Ca4Ag3AuSb4 in Imm2
functional: DFT-PBEsol
DOS within ~0.4 eV of E_F: 0.114 states/eV per atom

Hf3ZrTi2Au3Cu3 in Cmm2
functional: rev-vdW-DF2
DOS within ~0.4 eV of E_F: 0.559 states/eV per atom

MoZr2N in C2/m
functional: hybrid DFT (HSE06)
DOS within ~0.4 eV of E_F: 0.537 states/eV per atom

V3ZrS5Te3 in P3m1, on the lattice of Hf3ZrS5Te3
functional: DFT (r2SCAN)
DOS within ~0.4 eV of E_F: 0.606 states/eV per atom
spin polarization around the Fermi energy: 71.67 %
largest local spin magnetic moment μ_spin: 1.623 μB

MgCdPd3Si in R3m
functional: optB88-vdW
DOS within ~0.4 eV of E_F: 0.288 states/eV per atom

Cr3WSb8 in P422, -2.4% biaxial strain in the (110) plane
functional: optB88-vdW
DOS within ~0.4 eV of E_F: 0.642 states/eV per atom
spin polarization around the Fermi energy: 20.12 %
largest local spin magnetic moment μ_spin: 3.003 μB

La2CoIrGe2 in P-4m2
functional: DFT (r2SCAN)
DOS within ~0.4 eV of E_F: 0.583 states/eV per atom
spin polarization around the Fermi energy: 13.09 %
largest normal-mode wavenumber at the simulation cell's Brillouin-zone center: 230.6 cm^-1
largest local spin magnetic moment μ_spin: 1.152 μB
mixing energy relative to LaCoGe and LaIrGe in the P4/nmm structure: 7.096 meV atom⁻¹

Sn2Si in C2/m
functional: DFT (r2SCAN)
DOS within ~0.4 eV of E_F: 0.093 states/eV per atom
largest normal-mode wavenumber at the simulation cell's Brillouin-zone center: 382.9 cm^-1

Lu6CoO12 in R-3
functional: DFT-PBEsol
DOS within ~0.4 eV of E_F: 0.581 states/eV per atom
spin polarization around the Fermi energy: -43.41 %
G_VRH: 65.68 GPa
E_VRH: 174.3 GPa
elastic stiffness c11: 260.5 GPa
elastic stiffness c12: 146.9 GPa

Ge2Si3C2 in R3m, at 4 GPa
functional: SCAN+rVV10
DOS within ~0.4 eV of E_F: 0.138 states/eV per atom

Sc6Co2Ni3Pt in I4mm
functional: DFT-PBEsol
DOS within ~0.4 eV of E_F: 0.650 states/eV per atom
spin polarization around the Fermi energy: 1.74 %
G_VRH: 50.29 GPa
E_VRH: 133.3 GPa
largest normal-mode wavenumber at the simulation cell's Brillouin-zone center: 284.1 cm^-1
largest local spin magnetic moment μ_spin: 0.459 μB

SrCu5 in F-43m
functional: WC
DOS within ~0.4 eV of E_F: 0.472 states/eV per atom
largest normal-mode wavenumber at the simulation cell's Brillouin-zone center: 305.0 cm^-1

SrAu2ZnAl2 in C2/m
functional: DFT-PBEsol
DOS within ~0.4 eV of E_F: 0.338 states/eV per atom
largest normal-mode wavenumber at the simulation cell's Brillouin-zone center: 307.8 cm^-1

NiIn2 in Fm-3m
functional: OFR2
remark: doubtful
DOS within ~0.4 eV of E_F: 0.410 states/eV per atom

Sr4Pd3PtAs4 in C2
functional: DFT-PBEsol
DOS within ~0.4 eV of E_F: 0.424 states/eV per atom
G_VRH: 33.90 GPa
E_VRH: 88.96 GPa
largest normal-mode wavenumber at the simulation cell's Brillouin-zone center: 223.1 cm^-1
mixing energy relative to SrPtAs and SrPdAs in the I41md structure: -1.453 meV atom⁻¹
ν_VRH: 0.312

LaNi3Cu2 in P6/mmm
functional: hybrid DFT (HSE06)
remark: doubtful: the average over energy may be far from the value at the Fermi level itself, and can even change the other way
DOS within ~0.4 eV of E_F: 0.350 states/eV per atom

CaNbO3 in R-3c
functional: DFT (r2SCAN)
DOS within ~0.4 eV of E_F: 0.329 states/eV per atom

ordered Sr2.5Ca0.5Ag2In in C2/m
functional: r²SCAN+SOC
DOS within ~0.4 eV of E_F: 0.580 states/eV per atom

Zr8Fe3Ni in P422
functional: LAK
DOS within ~0.4 eV of E_F: 0.898 states/eV per atom

InBiSbTe in P-1
functional: LDA (VWN)
DOS within ~0.4 eV of E_F: 0.366 states/eV per atom

SnGe2Sb2Te6 in R3m, at 2 GPa
functional: r²SCAN+rVV10
DOS within ~0.4 eV of E_F: 0.226 states/eV per atom

C2Si3 in Cm
functional: TM
DOS within ~0.4 eV of E_F: 0.215 states/eV per atom

LaNiON in Pmmm
functional: r²SCAN+rVV10
DOS within ~0.4 eV of E_F: 0.485 states/eV per atom
mixing energy relative to LaNiO2 and LaNiN2 in the P4/mmm structure: -26.03 meV atom⁻¹

Pt4Al3Ge in Pm
functional: hybrid DFT (HSE06)
remark: doubtful: it relaxed to a cell whose proportions differ from the given one's by over 8%
DOS within ~0.4 eV of E_F: 0.249 states/eV per atom
largest normal-mode wavenumber at the simulation cell's Brillouin-zone center: 361.6 cm^-1
mixing energy relative to PtGe and PtAl in the Pnma structure: -9.555 meV atom⁻¹

LaNi in C2/m
functional: hybrid DFT (HSE06)
DOS within ~0.4 eV of E_F: 0.828 states/eV per atom
largest normal-mode wavenumber at the simulation cell's Brillouin-zone center: 241.6 cm^-1

Sc3AlSi2 in Immm
functional: r²SCAN+D3(BJ)-ATM
DOS within ~0.4 eV of E_F: 0.511 states/eV per atom

TiTa2W in C2
functional: DFT (LDA)
DOS within ~0.4 eV of E_F: 1.116 states/eV per atom

Hf3NbPdIn in Pm
functional: DFT-PBEsol
DOS within ~0.4 eV of E_F: 0.808 states/eV per atom
largest normal-mode wavenumber at the simulation cell's Brillouin-zone center: 200.9 cm^-1

Cs2ZnCl5 in P4/mmm
functional: HSE03
DOS within ~0.4 eV of E_F: 1.138 states/eV per atom
largest normal-mode wavenumber at the simulation cell's Brillouin-zone center: 236.1 cm^-1

LaLuScCd3 in I4/mmm
functional: hybrid DFT (HSE06)
DOS within ~0.4 eV of E_F: 0.713 states/eV per atom

ordered PbS0.75Se0.25Te in P3m1
functional: DFT (LDA)
DOS within ~0.4 eV of E_F: 0.842 states/eV per atom

CsCl-type LaIn
functional: DFT (LDA)
DOS within ~0.4 eV of E_F: 0.756 states/eV per atom